{"compound": "Sc2VC2", "space_group": "No. 15", "system": "(110) surface, 9.1 Å slab", "method": "WC", "surface energy [J/m²]": 2.51}
{"compound": "TiVGe", "space_group": "No. 139", "system": "(001) surface, 13.8 Å slab", "method": "r²SCAN", "surface energy [J/m²]": 1.72}